When Nb2Zr2HfC2N3 (space group Imm2) (uniaxial strain ∥ [100]: +2.4%) is calculated with MACE-MPA-0 (machine-learned potential), the volume is 12 Å³ per atom.